At the r2SCAN level, trigonal LuYCs<sub>2</sub>S<sub>4</sub> (No. 164) (on the lattice of Cs2LaLuS4) shows a lowest Γ-point phonon frequency excluding acoustic modes (imaginary reported as negative) of 35.04 cm⁻¹, a mean electronic dielectric constant ε<sub>∞</sub> of 4.488, a long-wavelength index of refraction (isotropic average) of 2.118 and a birefringence n<sub>∥</sub> − n<sub>⊥</sub> relative to the optic axis of -0.139.

At the HSE06 level, cubic W<sub>5</sub>Cr<sub>3</sub> (No. 229) shows a lowest Γ-point phonon frequency excluding acoustic modes (imaginary reported as negative) of 108.9 cm⁻¹.

According to r2SCAN+D3(BJ), monoclinic ZrS<sub>3</sub> (No. 11) has a lowest Γ-point phonon frequency excluding acoustic modes (imaginary reported as negative) of 83.45 cm⁻¹.

According to MACE-MPA-0 (machine-learned potential), tetragonal WO<sub>3</sub> (No. 113) (-0.75% biaxial strain in the (001) plane) has a lowest Γ-point phonon frequency excluding acoustic modes (imaginary reported as negative) of -67.17 cm⁻¹.

According to HSE12s, tetragonal ZnPt<sub>2</sub>Ir (No. 123) has a lowest Γ-point phonon frequency excluding acoustic modes (imaginary reported as negative) of 107.8 cm⁻¹.

According to r2SCAN+D3(BJ)-ATM, orthorhombic SnSrO<sub>3</sub> (No. 63) has a lowest Γ-point phonon frequency excluding acoustic modes (imaginary reported as negative) of 93.95 cm⁻¹, a mean electronic dielectric constant ε<sub>∞</sub> of 3.932 and a long-wavelength index of refraction (isotropic average) of 1.983.

According to HSE06, monoclinic Zn<sub>3</sub>CdSe<sub>2</sub>Te<sub>2</sub> (No. 8) (+3.6% biaxial strain in the (001) plane) has a lowest Γ-point phonon frequency excluding acoustic modes (imaginary reported as negative) of 43.82 cm⁻¹.

At the LDA level, In4Se3S (R3m) shows a lowest Γ-point phonon frequency excluding acoustic modes (imaginary reported as negative) of 19.91 cm⁻¹.

According to rVV10, triclinic Mo<sub>2</sub>O<sub>2</sub>I<sub>7</sub>Br (No. 1) has a lowest Γ-point phonon frequency excluding acoustic modes (imaginary reported as negative) of 42.00 cm⁻¹.

According to MACE-MPA-0 (machine-learned potential), YNi3Cu2 (P6/mmm) has a lowest Γ-point phonon frequency excluding acoustic modes (imaginary reported as negative) of 59.84 cm⁻¹.

At the PBEsol level, tetragonal PtHfO<sub>4</sub> (No. 109) (on the lattice of GePtO4) shows a lowest Γ-point phonon frequency excluding acoustic modes (imaginary reported as negative) of -191.9 cm⁻¹.

At the r2SCAN level, tetragonal Sr<sub>4</sub>SbBiO (No. 107) shows a lowest Γ-point phonon frequency excluding acoustic modes (imaginary reported as negative) of 59.72 cm⁻¹, an orientation-averaged phonon thermal conductivity at room temperature of 2.174 W m⁻¹ K⁻¹, a lattice thermal conductivity perpendicular to the c axis at room temperature of 2.611 W m⁻¹ K⁻¹, a lattice thermal conductivity κ<sub>L</sub> along c at room temperature of 1.300 W m⁻¹ K⁻¹ and a directionally averaged lattice thermal conductivity at room temperature without isotope scattering of 2.179 W m⁻¹ K⁻¹.

According to MACE-MPA-0+D3(BJ) (machine-learned potential), monoclinic ThSe<sub>2</sub>Cl<sub>2</sub> (No. 12) (-3% biaxial strain in the (001) plane) has a lowest Γ-point phonon frequency excluding acoustic modes (imaginary reported as negative) of 53.18 cm⁻¹.

At the SevenNet-0 (machine-learned potential) level, trigonal MgCa<sub>2</sub>S<sub>3</sub> (No. 164) shows a lowest Γ-point phonon frequency excluding acoustic modes (imaginary reported as negative) of 104.7 cm⁻¹.

At the PBEsol level, 2H-CuYO<sub>2</sub> (+3.6% shear strain between [11-20] and [1-100]) shows a lowest Γ-point phonon frequency excluding acoustic modes (imaginary reported as negative) of 37.32 cm⁻¹, a mean electronic dielectric constant ε<sub>∞</sub> of 5.069 and a long-wavelength index of refraction (isotropic average) of 2.252.

At the r2SCAN+D3(BJ) level, rhombohedral PtNa<sub>2</sub>I<sub>6</sub> (No. 148) (-3% uniaxial strain along [11-20]) shows a lowest Γ-point phonon frequency excluding acoustic modes (imaginary reported as negative) of 33.09 cm⁻¹.

At the PBEsol level, tetragonal Ir<sub>5</sub>V (No. 123) (on the lattice of VPt5) shows a lowest Γ-point phonon frequency excluding acoustic modes (imaginary reported as negative) of 66.58 cm⁻¹.

According to PBEsol, tetragonal ZnMgSe<sub>2</sub> (No. 115) has a lowest Γ-point phonon frequency excluding acoustic modes (imaginary reported as negative) of 70.06 cm⁻¹, an orientation-averaged phonon thermal conductivity at room temperature of 12.59 W m⁻¹ K⁻¹, a lattice thermal conductivity perpendicular to the c axis at room temperature of 13.31 W m⁻¹ K⁻¹, a lattice thermal conductivity κ<sub>L</sub> along c at room temperature of 11.15 W m⁻¹ K⁻¹ and a directionally averaged lattice thermal conductivity at room temperature without isotope scattering of 13.20 W m⁻¹ K⁻¹.

According to r2SCAN, rhombohedral ZnHg<sub>4</sub>Se<sub>2</sub>Te<sub>3</sub> (No. 160) (-2% biaxial strain in the (11-20) plane) has a lowest Γ-point phonon frequency excluding acoustic modes (imaginary reported as negative) of 14.36 cm⁻¹.

At the SevenNet-0 (machine-learned potential) level, MoN (P63/mmc) shows a lowest Γ-point phonon frequency excluding acoustic modes (imaginary reported as negative) of 85.72 cm⁻¹.

According to r2SCAN, rock-salt HfC (Fm-3m) (+2% biaxial strain in the (111) plane) has a lowest Γ-point phonon frequency excluding acoustic modes (imaginary reported as negative) of 379.9 cm⁻¹.

At the r2SCAN+D3(BJ) level, BaVSbO6 (P312) shows a lowest Γ-point phonon frequency excluding acoustic modes (imaginary reported as negative) of 45.16 cm⁻¹, a mean electronic dielectric constant ε<sub>∞</sub> of 4.328 and a long-wavelength index of refraction (isotropic average) of 2.080.

According to r2SCAN, Ir4NiSi2 (R-3m) (+4.5% biaxial strain in the (0001) plane) has a lowest Γ-point phonon frequency excluding acoustic modes (imaginary reported as negative) of 90.19 cm⁻¹.

According to r2SCAN, Heusler FeCo2Ge (Fm-3m) has a lowest Γ-point phonon frequency excluding acoustic modes (imaginary reported as negative) of 214.9 cm⁻¹.